F-modified Si(100) (13.5 F atoms/nm² added to the clean p(2×2) buckled-dimer surface), recoil ejection of SiF3 from the surface, 1.18 nm² cell, 0 K, one simulation of a 4.865 eV kick along the outward normal to the whole SiF3 unit, which is anchored by 1 Si-Si bond and whose Si sits 1.24 Å below the top atom by r²SCAN molecular dynamics => force pulling the SiF3 back (at 16.03 fs) 2.19 eV/Å, force pulling the SiF3 back (at 35.89 fs) 2.27 eV/Å, force pulling the SiF3 back (at 55.22 fs) 2.11 eV/Å, force pulling the SiF3 back (at 84.64 fs) 1.72 eV/Å, force pulling the SiF3 back (at 130.41 fs) 0.52 eV/Å, force pulling the SiF3 back (at 195.79 fs) -0.02 eV/Å